Within r2SCAN, Ag5In2Sn2 (P-1, triclinic) is found to have an electrons per atom (filled shells, Sn 5s) of 1.6, a band centre from the Fermi level (filled shells, Sn 5s) of -7.09 eV, an electrons per atom (filled shells, Sn 5p) of 2.7 and a band centre from the Fermi level (filled shells, Sn 5p) of -3.41 eV. Within r2SCAN, ScPt2Al4 (Pnma, orthorhombic) is found to have an electrons per atom (filled shells, Sc 3d) of 1.9, a band centre from the Fermi level (filled shells, Sc 3d) of -1.96 eV, an electrons per atom (filled shells, Pt 5d) of 9.0, a band centre from the Fermi level (filled shells, Pt 5d) of -4.40 eV, an electrons per atom (filled shells, Al 3p) of 2.2 and a band centre from the Fermi level (filled shells, Al 3p) of -3.74 eV. Mg(NO3)2 (Pca21) was studied in r2SCAN, where its electrons per atom (filled shells, N 2p) equals 1.8, its band centre from the valence band top (filled shells, N 2p) equals -7.52 eV, its electrons per atom (filled shells, O 2p) equals 4.6 and its band centre from the valence band top (filled shells, O 2p) equals -2.96 eV. Within r²SCAN+U, V3O5F (Amm2, orthorhombic) is found to have an electrons per atom (filled shells, V 3d) of 3.0, a band centre from the valence band top (filled shells, V 3d) of -3.41 eV, an electrons per atom (filled shells, O 2p) of 4.9, a band centre from the valence band top (filled shells, O 2p) of -4.33 eV, an electrons per atom (filled shells, F 2p) of 5.6 and a band centre from the valence band top (filled shells, F 2p) of -6.11 eV. BiMgGa2O6 (C2/c, monoclinic) was studied in r2SCAN, where its electrons per atom (filled shells, Bi 6s) equals 1.5, its band centre from the valence band top (filled shells, Bi 6s) equals -8.86 eV, its electrons per atom (filled shells, Bi 6p) equals 1.2, its band centre from the valence band top (filled shells, Bi 6p) equals -4.69 eV, its electrons per atom (filled shells, Ga 4s) equals 0.5 and its band centre from the valence band top (filled shells, Ga 4s) equals -6.28 eV. Y2Cu4GeSi3 (P-4m2) was studied in r2SCAN, where its electrons per atom (filled shells, Y 4d) equals 2.3, its band centre from the Fermi level (filled shells, Y 4d) equals -2.87 eV, its electrons per atom (filled shells, Cu 3d) equals 9.7, its band centre from the Fermi level (filled shells, Cu 3d) equals -3.95 eV, its electrons per atom (filled shells, Ge 4s) equals 1.5 and its band centre from the Fermi level (filled shells, Ge 4s) equals -9.11 eV. TaGeSi (P3212) was studied in r2SCAN, where its electrons per atom (filled shells, Ta 5d) equals 4.3, its band centre from the Fermi level (filled shells, Ta 5d) equals -3.08 eV, its electrons per atom (filled shells, Ge 4s) equals 1.3, its band centre from the Fermi level (filled shells, Ge 4s) equals -9.35 eV, its electrons per atom (filled shells, Ge 4p) equals 2.7 and its band centre from the Fermi level (filled shells, Ge 4p) equals -4.60 eV. Within r²SCAN+rVV10, TaF5 (C2/c, monoclinic) is found to have an electrons per atom (filled shells, Ta 5d) of 2.0, a band centre from the valence band top (filled shells, Ta 5d) of -3.11 eV, an electrons per atom (filled shells, F 2p) of 5.5 and a band centre from the valence band top (filled shells, F 2p) of -1.74 eV. ordered Ni2Sb0.5As0.5 (Imma, orthorhombic) was studied in r2SCAN, where its electrons per atom (filled shells, Ni 3d) equals 8.9, its band centre from the Fermi level (filled shells, Ni 3d) equals -1.90 eV, its electrons per atom (filled shells, Sb 5s) equals 1.7, its band centre from the Fermi level (filled shells, Sb 5s) equals -10.37 eV, its electrons per atom (filled shells, Sb 5p) equals 3.5 and its band centre from the Fermi level (filled shells, Sb 5p) equals -4.54 eV. HfFe4In (F-43m, cubic) was studied in r2SCAN, where its electrons per atom (filled shells, In 5p) equals 2.7 and its band centre from the Fermi level (filled shells, In 5p) equals -3.45 eV. Mg3IrGa3Ge2 (P-62m, hexagonal) was studied in r2SCAN, where its electrons per atom (filled shells, Ir 5d) equals 8.3, its band centre from the Fermi level (filled shells, Ir 5d) equals -2.68 eV, its electrons per atom (filled shells, Ga 4s) equals 1.2, its band centre from the Fermi level (filled shells, Ga 4s) equals -6.65 eV, its electrons per atom (filled shells, Ga 4p) equals 2.4 and its band centre from the Fermi level (filled shells, Ga 4p) equals -3.96 eV. NbPtCuZn (F-43m, cubic) was studied in r2SCAN, where its electrons per atom (filled shells, Zn 3d) equals 10 and its band centre from the Fermi level (filled shells, Zn 3d) equals -7.32 eV. Within r2SCAN, CaSeO4 (Cmce, orthorhombic) is found to have an electrons per atom (filled shells, Se 4p) of 1.4, a band centre from the valence band top (filled shells, Se 4p) of -5.19 eV, an electrons per atom (filled shells, O 2p) of 5.0 and a band centre from the valence band top (filled shells, O 2p) of -2.03 eV. Within r2SCAN, CaScAlSiO6 (C2, monoclinic) is found to have an electrons per atom (filled shells, O 2p) of 5.2 and a band centre from the valence band top (filled shells, O 2p) of -2.30 eV. Within r2SCAN, HfMnAu4 (C2/m) is found to have an electrons per atom (filled shells, Hf 5d) of 3.2, a band centre from the Fermi level (filled shells, Hf 5d) of -3.28 eV, an electrons per atom (filled shells, Mn 3d) of 5.5, a band centre from the Fermi level (filled shells, Mn 3d) of -3.37 eV, an electrons per atom (filled shells, Au 5d) of 9.6 and a band centre from the Fermi level (filled shells, Au 5d) of -5.07 eV. Within r2SCAN, Y10PdAl3 (P63/mmc) is found to have an electrons per atom (filled shells, Y 4d) of 2.0, a band centre from the Fermi level (filled shells, Y 4d) of -1.26 eV, an electrons per atom (filled shells, Pd 4d) of 9.2, a band centre from the Fermi level (filled shells, Pd 4d) of -3.90 eV, an electrons per atom (filled shells, Al 3p) of 2.5 and a band centre from the Fermi level (filled shells, Al 3p) of -1.73 eV. Within r2SCAN, Sc2Ni3Si4 (Cmce, orthorhombic) is found to have an electrons per atom (filled shells, Sc 3d) of 2.1, a band centre from the Fermi level (filled shells, Sc 3d) of -2.45 eV, an electrons per atom (filled shells, Ni 3d) of 8.9, a band centre from the Fermi level (filled shells, Ni 3d) of -2.72 eV, an electrons per atom (filled shells, Si 3p) of 3.0 and a band centre from the Fermi level (filled shells, Si 3p) of -4.16 eV. Within r2SCAN, Sc4BiSbN (Cmcm, orthorhombic) is found to have an electrons per atom (filled shells, Sb 5s) of 1.6, a band centre from the Fermi level (filled shells, Sb 5s) of -10.36 eV, an electrons per atom (filled shells, Sb 5p) of 4.0, a band centre from the Fermi level (filled shells, Sb 5p) of -3.51 eV, an electrons per atom (filled shells, N 2p) of 4.2 and a band centre from the Fermi level (filled shells, N 2p) of -4.70 eV. C7H10N2O6 (P2_1, monoclinic) was studied in r²SCAN+rVV10, where its electrons per atom (filled shells, C 2p) equals 2.4, its band centre from the valence band top (filled shells, C 2p) equals -5.19 eV, its electrons per atom (filled shells, H 1s) equals 0.6, its band centre from the valence band top (filled shells, H 1s) equals -6.61 eV, its electrons per atom (filled shells, O 2p) equals 4.7 and its band centre from the valence band top (filled shells, O 2p) equals -3.27 eV. Within r²SCAN+rVV10, SbH3C2O4F6 (Cc, monoclinic) is found to have an electrons per atom (filled shells, C 2p) of 1.9, a band centre from the valence band top (filled shells, C 2p) of -6.74 eV, an electrons per atom (filled shells, O 2p) of 4.6, a band centre from the valence band top (filled shells, O 2p) of -4.13 eV, an electrons per atom (filled shells, F 2p) of 5.6 and a band centre from the valence band top (filled shells, F 2p) of -3.10 eV. C6H8CaN2O8S2 (P-1, triclinic) was studied in r²SCAN+rVV10, where its electrons per atom (filled shells, H 1s) equals 0.4, its band centre from the valence band top (filled shells, H 1s) equals -7.04 eV, its electrons per atom (filled shells, S 3p) equals 3.7 and its band centre from the valence band top (filled shells, S 3p) equals -3.23 eV. MgMnP (P4/nmm) was studied in r2SCAN, where its electrons per atom (filled shells, Mn 3d) equals 5.9, its band centre from the Fermi level (filled shells, Mn 3d) equals -2.85 eV, its electrons per atom (filled shells, P 3p) equals 4.5 and its band centre from the Fermi level (filled shells, P 3p) equals -4.57 eV. Within r2SCAN, Sc2FeSnC (P4/mmm, tetragonal) is found to have an electrons per atom (filled shells, Sn 5p) of 3.3, a band centre from the Fermi level (filled shells, Sn 5p) of -2.76 eV, an electrons per atom (filled shells, C 2p) of 3.6 and a band centre from the Fermi level (filled shells, C 2p) of -3.46 eV. Within r2SCAN, La3AgSn2 (Pnma, orthorhombic) is found to have an electrons per atom (filled shells, La 5d) of 2.1, a band centre from the Fermi level (filled shells, La 5d) of -1.69 eV, an electrons per atom (filled shells, La 4f) of 0.1, a band centre from the Fermi level (filled shells, La 4f) of -1.25 eV, an electrons per atom (filled shells, Ag 4d) of 9.7 and a band centre from the Fermi level (filled shells, Ag 4d) of -5.31 eV.